Calculated properties

At the r²SCAN+rVV10 level, monoclinic ZrO2, space group P21/c, with Ge substituted on 6.25% of the cation sublattice (in-plane lattice fixed to the polar phase's (001) plane at 0% biaxial strain, most stable orientation of this phase, one Zr30Ge2O64 special quasirandom structure) shows a Born effective charge Z* of Ge (average) of 4.48 e, a Born effective charge Z* of Zr (average) of 5.28 e and a Born effective charge Z* of O (average) of -2.62 e. At the ωB97M-V//ωB97X-D3(BJ) level, gaseous V(NEtMe)4 (name: tetrakis(ethylmethylamido)vanadium) shows a V 3d AO contribution to the ionized MO (vertical ionization) of 92 %, a C 2p AO contribution to the ionized MO (vertical ionization) of 4 % and a root-mean-square orbital radius r_rms of the electron removed by vertical ionization of 1.1 Å. At the LAK on r²SCAN geometries level, an O atom (bonded to 2 Ga and 1 Zn; 2.64 Å from the defect) at interstitial H (charge +1; as a hydroxyl; nearest metals Zn at 2.4 Å, Zn at 2.5 Å, Ga at 2.6 Å, Zn at 2.7 Å and In at 2.7 Å) in amorphous multicomponent oxide with In, Ga and Zn cations in a mole ratio of 1:3:2 (remark: such values missed their lab check; a learned potential made the glass) shows a C_Q(¹⁷O) of 4.32 MHz. According to DD-r²SCAN, interstitial H in zinc-blende BN (most stable geometry for each charge state) (remark: not checked against measurements) has a transition level ε(+/0) measured from the VBM of 4.35 eV, a pressure derivative of the (+1/0) level position above the valence-band maximum of 7 meV/GPa and a pressure coefficient of the depth of the (+1/0) charge transition level below the conduction band edge of -3 meV/GPa. According to RPBE on r²SCAN+rVV10 geometries, a shorted capacitor of wurtzite Al0.67Sc0.33N (0001) between Mo(110) electrodes (8 cation planes thick, ordered alloy with zigzag chains of the rarer cation, bcc Mo strained to fit the film, abrupt single-domain model, with 2/3 N added for each outermost cation at its top interface) (remark: not checked against measurements; an electrode reconstructed) has a ΦBn(P↑) − ΦBn(P↓), averaged over both interfaces of -0.21 eV and an energy difference between polarization states (up minus down) of -1.43 J/m². At the rev-vdW-DF2 level, Mo(CO)6 on the Si-terminated (110) surface of Mo3Si (remark: this method missed its lab check) shows an adsorption energy E_ads (negative = bound) of -0.39 eV and an E_form using solid Mo and CH4, H2O and H2 gases as references of 11.04 eV. At the transition-state theory on r²SCAN+rVV10 level, MoO2Cl2 adsorbed on a full inhibitor layer of 3-hexyne (bound by hexyne + H* → C6H11*; 2.7 per nm²), less one molecule per cell, on amorphous MoO3 slab with a surface OH density of 4.1 per nm², modeling the native oxide on molybdenum (surface cell area 1.46 nm²) (remark: not checked against measurements; one patch of a glass that a learned potential made; with estimated vibrations) shows an Arrhenius desorption activation energy of the intact molecule at 400 °C of 0.69 eV, a log₁₀ of the Arrhenius prefactor for desorption of the intact molecule, in s⁻¹, at 400 °C of 18.1, a log10 of the rate constant for non-dissociative desorption in s⁻¹ at 250 °C of 11.4 and a log10 of the rate constant for non-dissociative desorption in s⁻¹ at 400 °C of 12.9. According to ωB97M-V//ωB97X-D3(BJ), electron-attachment-induced ligand dissociation of gaseous TiF4(py) into TiF4⁻ and py (py: pyridine) (remark: not checked against measurements) has a thermodynamic energy threshold E_thr at 0 K of -0.92 eV. At the rev-vdW-DF2 level, Ru in place of one Pd atom in the top plane of the Pd(111) surface (remark: this method missed its lab check on pure metals; magnetic, but relaxed without spin) shows a substitution energy E_sub (Ru on the Pd site, elemental solid reference states) of 0.96 eV and a solute segregation energy (zero at the corresponding site 4.5 Å deep, negative where this site is more stable) of 0.46 eV. According to DD-PBE0, interstitial H in amorphous In-Ga-Zn oxide (In:Ga:Zn = 2:2:1) (remark: a learned potential made the glass; not checked against measurements) has a s.d. across samples of the charge transition level (CTL) for +1/-1 (each charge at its own lowest-energy site, hydride-only data for charge -1) of 0.12 eV. At the LAK on r²SCAN geometries level, a Zn atom (bonded to 4 O at 1.87 to 2.15 Å) in amorphous multicomponent oxide with In, Ga and Zn cations in a mole ratio of 1:1:2 (melt-quench model no. 2, without defects) (remark: such values missed their lab check; a learned potential made the glass) shows an electric quadrupole interaction constant C_Q(⁶⁷Zn) of -29.4 MHz. At the PBE0-D3(BJ)//ωB97X-D3(BJ) level, the gas-phase ion-pair formation e⁻ + Mn(MeCp) → Mn⁺ + MeCp⁻ + e⁻ (remark: not checked against measurements) shows a thermodynamic energy threshold E_thr at 0 K of 8.05 eV. At the rev-vdW-DF2//r²SCAN+rVV10 level, the reaction C2H5O* + H2O → EtOH + OH* at a full inhibitor layer of ethanol (bound by EtOH + OH* → C2H5O* + H2O; 5.4 per nm²) on amorphous Al2O3 film surface with an areal OH density of 7.2/nm² (surface cell area 1.11 nm²) (remark: r2SCAN+rVV10 missed its lab check on layers' densities and losses; one patch of a glass that a learned potential made; the reference surface relaxed to a lower form; the slab has a lower form) shows a barrier height measured from the adsorbed state of 0.82 eV, a transition-state level, with the zero of energy at the separated reactants of 0.06 eV, a reaction energy from the separated reactants to the adsorbed products of -0.07 eV, a ΔE_rxn (separated reactants → separated products) of 0.16 eV and an energy required to desorb the gaseous product of 0.23 eV. According to r2SCAN, a Zn atom (bonded to 4 O; to 5 O without the defect; 3.96 Å from the defect) at an O vacancy (charge 0; the missing O was bonded to 2 In and 2 Ga; nearest metals Ga at 1.7 Å, In at 1.8 Å, In at 2.4 Å, Ga at 2.5 Å and In at 3.3 Å) in low-density amorphous structure of InGaZnO4 at 5.53 grams per cubic centimetre (remark: not checked against measurements; a learned potential made the glass; with the core hole its sign may differ) has an initial-state ΔBE(Zn 1s) vs. the Zn mean in the defect-free film of -0.23 eV and an initial-state zinc 1s core-electron binding energy minus that of the same atom without the defect of 0.12 eV. According to LAK on r²SCAN geometries, an In atom (bonded to 5 O at 2.06 to 2.37 Å) in amorphous In-Ga oxide (In:Ga = 1:1) (defect-free, quenched sample 4) (remark: such values missed their lab check, which had only other elements; a learned potential made the glass) has a QCC C_Q for In-115 of 200 MHz. According to r2SCAN, Ti at the Hf position in monoclinic HfO2 (total magnetization (μB): 0 for q = 0, 1 for q = -1) (remark: the host also self-traps holes; such values missed their lab check) has an emission bandwidth at 0 K for hole capture by a center of charge -1 of 0.53 eV. According to r2SCAN, Ni at the Al position in wurtzite AlN in P6_3mc (total magnetization (μB): 3 for q = 0, 2 for q = -1) (remark: such values missed their lab check) has an emission bandwidth at 0 K for electron capture by a center of charge 0 of 0.53 eV and an emission bandwidth at 0 K for hole capture by a center of charge -1 of 0.51 eV. At the LAK on r²SCAN geometries level, SnO2 (P42/mnm) with Ge on 2.08% of the Sn sites (5.7×10²⁰ cm⁻³) (periodic array of neutral dopants, at the undoped r2SCAN lattice, no spin-orbit coupling) (remark: not checked against measurements) shows a free carriers per dopant in the host bands of 0.00. According to ωB97X-D3(BJ), the gas-phase TS connecting the reactants HfCl4 and Si(NH2)3 with the products HfCl3 and SiCl(NH2)3 (doublet path; second reactant: a molecular model of a K centre, which is a threefold Si with an unpaired electron; surface modeled: silicon nitride) (remark: another of the model's groups binds in the highest saddle, which may lie too low) has a length of the Hf-Cl bond being cleaved of 2.63 Å, a Mayer bond order for the Hf-Cl bond being cleaved of 0.43, a Si···Cl separation in the nascent bond of 2.22 Å and a MBO of the forming Si–Cl bond of 0.79. According to HSE06-D3(BJ)//r²SCAN+rVV10, the etch step (*Si)2(*SiCl)Si• + COF2(g) → (*Si)2(*SiCl)SiF + COF(g) (the dangling bond taking F from COF2) on Cl/Si(100)-(2×1) with Cl-Si-Si-Cl dimers (cell area 1.18 nm²) (remark: its k-points omit Γ, so the gap may be too wide) has a calculated energy gap Eg of the thin slab with its surface states prior to the reaction of 1.48 eV, a pre-reaction highest occupied energy level of the slab with respect to vacuum of -6.32 eV, a lowest unoccupied orbital energy of the initial slab on the absolute vacuum scale of -4.84 eV and a calculated transition-state bandgap of the thin slab with surface states of 0.73 eV. According to RPBE//rev-vdW-DF2, SiOC(CH3)(CHC(CH3)(O)) on the (111) surface of iridium (remark: the same calculation in rev-vdW-DF2 missed its lab check) has a formation energy w.r.t. CH4(g) + H2O(g) + SiH4(g) + H2(g) of 5.26 eV. At the PBEsol on rescaled r²SCAN geometries level, the substitutional-interstitial W-O pair (W on the Cu site) in Cu in Fm-3m (108-site supercell, pair separation 1.90 Å, 4 common host neighbors, O coordinated by 5 Cu) (remark: not checked against measurements) shows a binding energy (positive for attraction) of 0.695 eV. According to rev-vdW-DF2//r²SCAN+rVV10, the reaction MoF6 → MoF5* + F* at a full inhibitor layer of (dimethylamino)trimethylsilane (bound by SiMe3(NMe2) + H* → SiC3H9* + C2H7N; 2.8 per nm²), less one molecule per cell, on amorphous SiO2 film surface with an areal OH density of 4.1/nm² (surface cell area 1.45 nm²) (remark: not checked against measurements; one patch of a glass that a learned potential made; the slab has a lower form) has a reaction energy from the separated reactants to the adsorbed products of -0.48 eV. According to r²SCAN+rVV10, single Li atom on suspended graphene with one C vacancy and N substituted at all 3 rim sites (remark: this method missed its lab check) has a binding strength at the deepest site, measured from the isolated atom (positive if bound) of 4.84 eV, an ETS − E_free atom for penetration through the sheet of -3.76 eV, an E_f at the lowest-energy site (μ_Li = bulk Li) of -3.21 eV, a ΔETS for passing through the sheet (ref. bulk Li) of -2.14 eV, a ΔE at the most stable site, relative to an adatom on the defect-free sheet of -3.45 eV and an energy of the penetration transition state referenced to the adatom on the pristine sheet of -2.38 eV. At the r²SCAN-D4//ωB97X-D3(BJ) level, the polar dissociation of an isolated AlCl(PH3) molecule to AlCl⁻ and PH3⁺ by electron impact (remark: not checked against measurements) shows a thermodynamic energy threshold E_thr at 0 K of 9.48 eV. According to r²SCAN+rVV10, ZnO, layered hexagonal, buckling suppressed by constraint, Mg dopant on 50% of cation sites (σ = 0, single SQS configuration, Zn24Mg24O48) has a Zn effective coordination number of 4.7, a mean bond length around Zn of 2.041 Å, a Mg effective coordination number of 4.8, a mean bond length around Mg of 2.031 Å, an O effective coordination number of 4.8 and a mean bond length around O of 2.036 Å. At the CCSD(T)//ωB97X-D3(BJ) level, the reaction Ge(SiH3)2(g) + e⁻ → Ge(SiH3)⁺(g) + SiH3(g) + 2e⁻ (remark: not checked against measurements) shows a thermodynamic energy threshold E_thr at 0 K of 10.00 eV. At the ωB97M-V//ωB97X-D3(BJ) level, the gas-phase dissociation Fe(CO)4(NCMe)⁺ → Fe(CO)4⁺ + MeCN (NCMe: acetonitrile) (remark: not checked against measurements; far from the other functionals; the double hybrid and the other functionals disagree; a ground state's spin is unsure) shows a dissociation energy D_0 of 1.65 eV. According to DD-r²SCAN, Fe at the In position in bixbyite In2O3 in Ia-3 (most stable geometry for each charge state) (remark: not checked against measurements) has a relaxation volume in charge state +2 with the Fermi level at the valence band maximum of -8.4 Å³ and a ΔV_rel (q = +2, EF = EC) of 3.0 Å³. At the rev-vdW-DF2 level, bulk solid SiBr4 (molecular crystal, space group Pa-3, 8 formula units per primitive cell) (remark: this method missed its lab check on differences between like compounds; melting and decomposition are ignored; this functional's sublimation energies depend on the pseudopotentials) shows a log10 of the vapor pressure in Pa at -50 °C of -0.5, a log10 of the vapor pressure in Pa at 0 °C of 2.1, a log10 of the vapor pressure in Pa at 25 °C of 3.0, a log10 of the vapor pressure in Pa at 50 °C of 3.8 and a T_sub(P_vap = 1 Torr) of 274 K. At the rev-vdW-DF2 with HSE06 band edges level, Ru at the Ti position in tetragonal O3PbTi in P4mm (each chemical potential set to the energy per atom of the pure element) (remark: not checked against measurements) shows a formation energy with the Fermi level at midgap of 7.42 eV and a q minimizing the formation energy E_f(q) at EF = Eg/2 above the VBM of 0.00 e. At the HSE06-D3(BJ)//r²SCAN+rVV10 level, the reaction O-[C5H13O2Si]* + Ru(EtCp)2 → O-Ru(EtCp)* + [C5H13O2Si]EtCp (Ru(EtCp)2 = bis(ethylcyclopentadienyl)ruthenium) at a full inhibitor layer of trimethoxy(propyl)silane (bound by Si(nPr)(OMe)3 + H* → SiC5H13O2* + CH4O; 2.0 per nm²) on amorphous WO3 slab with a surface OH density of 4.1 per nm², modeling the native oxide on tungsten (surface cell area 1.46 nm²) (remark: not checked against measurements; a structure isn't fully relaxed; from a constrained structure, not a true saddle; one patch of a glass that a learned potential made) shows a transition-state level, with the zero of energy at the separated reactants of 5.15 eV and a barrier height measured from the adsorbed state of 6.03 eV.